Computed values

HSE06 + SOC run on MgSe/In0.625Al0.375P on AlAs0.625Sb0.375(110) finished: VBO (first layer relative to the second layer) = -1.35 eV, calculated energy gap of the first layer = 3.54 eV, calculated energy gap of the second layer = 1.88 eV
r2SCAN+rVV10 run on B1 KF(100) on rhombohedral LiCoO2(0001), lattice match 2 finished: work of separation (WoS) = 1.14 J/m2, smallest cross-interface atomic separation = 1.77 Å, interface dipole = 0.132 eV
r2SCAN+rVV10 run on bct In(101) on hexagonal MgB2(10-11) finished: work of separation (WoS) = 1.44 J/m2, smallest cross-interface atomic separation = 2.40 Å, work function of the film minus that of the substrate = 0.425 eV
r2SCAN+rVV10 run on hexagonal TaS2(0001) on orthorhombic CuTe(001) finished: work of separation (WoS) = 0.354 J/m2, smallest cross-interface atomic separation = 3.48 Å, work function of the film minus that of the substrate = 1.44 eV
r2SCAN+rVV10 with HSE06 band edges run on PtSTe/WS2 bilayer finished: CBO (top layer relative to the bottom layer) = -0.00903 eV
r2SCAN run on MgZr3N (Pm-3m), (110) surface finished: work function = 3.40 eV
r2SCAN+rVV10 run on orthorhombic CrB(010) on cubic RuAl(110) finished: work of separation (WoS) = 4.95 J/m2, smallest cross-interface atomic separation = 2.15 Å
r2SCAN+rVV10 run on Fm-3m Al(100) on Fm-3m VN(100) finished: work of separation (WoS) = 1.96 J/m2, smallest cross-interface atomic separation = 1.94 Å, work function of the film minus that of the substrate = 0.706 eV
HSE06 run on InMgF3 (Pm-3m) finished: calculated bandgap = 3.67 eV
r2SCAN+rVV10 with HSE06 band edges run on I-42d CuBSe2(110) on Cmce FeSi2(010) finished: VBO (film relative to the substrate) = -0.120 eV, CBO (film relative to the substrate) = 0.602 eV
r2SCAN run on Be2Ni4HfSi2 (P4/mmm), (001) surface plane, ISPIN = 1 finished: work function = 3.75 eV
r2SCAN+rVV10 with HSE06 band edges run on orthorhombic Cu3Ge(100)/rhombohedral InF3(0001) stack (remark: this method failed a lab check: a barrier's change between two metals on one substrate) finished: Schottky barrier height for electrons = 1.24 eV, Schottky barrier height for holes = 5.20 eV
r2SCAN+rVV10 run on Tl(0001)/Li2O(111) stack finished: interfacial separation = 2.82 Å
r2SCAN+rVV10 with HSE06 band edges run on P2/c ScTaO4(110) on Pnma GdAlO3(100) (remark: 4f levels left out) finished: VBO (film relative to the substrate) = 0.614 eV, CBO (film relative to the substrate) = -0.430 eV
r2SCAN+rVV10 with HSE06 band edges run on trigonal SnS2(0001) deposited on trigonal Tm2O2S(0001) (remark: 4f levels left out) finished: VBO (film relative to the substrate) = -1.68 eV, CBO (film relative to the substrate) = -3.52 eV
HSE06 + SOC run on In0.25Ga0.75As0.125Sb0.875/In0.25Al0.75As0.375Sb0.625 interface on a (001) GaSb substrate finished: CBO (second layer relative to the first layer) = 0.547 eV, VBO (first layer relative to the second layer) = 0.490 eV, calculated energy gap of the first layer = 0.361 eV, calculated energy gap of the second layer = 1.40 eV
r2SCAN+rVV10 with HSE06 band edges run on Fm-3m CaF2(110) on R-3m RbLaO2(10-14), fit 2 finished: VBO (film relative to the substrate) = -3.41 eV, CBO (film relative to the substrate) = 1.34 eV
r2SCAN+rVV10 with HSE06 band edges run on face-centered cubic Pt(110)/orthorhombic Si2CN4(100) stack, lattice match 2 (remark: this method failed a lab check: a barrier's change between two metals on one substrate) finished: Schottky barrier height for electrons = 3.66 eV, Schottky barrier height for holes = 2.11 eV
r2SCAN+rVV10 run on antiferroelectric PbZrO3(011) on orthorhombic ZnCl2(100) finished: work of separation (WoS) = 0.924 J/m2, smallest cross-interface atomic separation = 1.88 Å, interface dipole = -1.17 eV
r2SCAN+rVV10 run on ThBa3N2Br (R3m) finished: atomic volume = 28.6 A^3/atom
r2SCAN+rVV10 with HSE06 band edges run on SiC(110) [F-43m] deposited on orthorhombic Te2SO7(010) finished: VBO (film relative to the substrate) = 2.35 eV, CBO (film relative to the substrate) = -0.252 eV
r2SCAN+rVV10 run on orthorhombic CsCuO(110) on cubic BeSe(110) finished: work of separation (WoS) = 0.213 J/m2, smallest cross-interface atomic separation = 3.65 Å, interface dipole = -1.32 eV
r2SCAN+rVV10 run on bct In(001) on tetragonal Nb3Si(100) finished: work of separation (WoS) = 2.55 J/m2, smallest cross-interface atomic separation = 2.65 Å, work function of the film minus that of the substrate = 0.451 eV
HSE06 + SOC run on In0.5625Al0.125Ga0.3125As/In0.125Al0.875As0.5Sb0.5 interface on a (001) InP substrate finished: CBO (second layer relative to the first layer) = 0.859 eV, VBO (first layer relative to the second layer) = -0.119 eV, calculated energy gap of the first layer = 0.771 eV, calculated energy gap of the second layer = 1.51 eV
r2SCAN run on Zn/Si(111) contact finished: interface energy = 0.753 J/m2
r2SCAN+rVV10 with HSE06 band edges run on cubic PbS(100) deposited on cubic NaBr(100) finished: VBO (film relative to the substrate) = 2.74 eV, CBO (film relative to the substrate) = -2.16 eV
r2SCAN+rVV10 run on orthorhombic PtGe(001) on trigonal MgCl2(0001) (remark: this method failed a lab check: work of separation) finished: work of separation (WoS) = 0.291 J/m2
r2SCAN+rVV10 run on tetragonal MgF2(100) on orthorhombic CsS(011) finished: work of separation (WoS) = 0.166 J/m2, smallest cross-interface atomic separation = 3.04 Å, interface dipole = 0.328 eV
r2SCAN+rVV10 run on hexagonal Cr2AlC(0001) on B3 AlSb(111)A, lattice match 3 finished: smallest cross-interface atomic separation = 2.51 Å, interface dipole = 0.711 eV
r2SCAN+rVV10 run on rhombohedral BaNiF6(10-10) on orthorhombic GeAsSe(001) finished: work of separation (WoS) = 0.231 J/m2, smallest cross-interface atomic separation = 2.84 Å, interface dipole = 1.36 eV
HSE06 + SOC run on Ge0.875Sn0.125/Si0.4375Ge0.5625 on Si0.25Ge0.75(001) finished: CBO (second layer relative to the first layer) = -0.123 eV, VBO (first layer relative to the second layer) = 0.638 eV, calculated energy gap of the second layer = 0.855 eV
r2SCAN+rVV10 run on cubic BaZrO3(110) on t-HfO2(001), lattice match 2 finished: work of separation (WoS) = 2.06 J/m2, smallest cross-interface atomic separation = 2.06 Å, interface dipole = -2.43 eV